[PBE+D3(BJ)] PtSSe (P21/m), 2D sheet, 1 ML: electron affinity = 4.39 eV
[rVV10] PtS2 (P-3m1), sheet, 3 layers: electron affinity = 4.99 eV
[SCAN] InGaS2 (R3m), sheet, 2 layers (remark: doubtful): electron affinity = 4.90 eV
[DFT-PBEsol] zinc-blende GaSb (F-43m), (110) surface, 10.8 Å film: electron affinity = 4.08 eV [measured: electron affinity 4.06 eV (single crystal, (110) face, photoelectric threshold minus gap)]
[DFT-r2SCAN] GaAlAsSb (P3m1), (11-20) surface, 4.2 Å film: electron affinity = 3.78 eV
[DFT-PBEsol] (010) Al5PAs3Sb surface (Cm), film 6.1 angstroms in thickness: electron affinity = 5.16 eV
[DFT-r2SCAN] In3GaP4 (Cm), (010) surface, 6.1 Å film: electron affinity = 4.24 eV
[rev-vdW-DF2] SnBiSbS4 (R3m), 2D sheet, 1 ML (remark: doubtful): electron affinity = 5.40 eV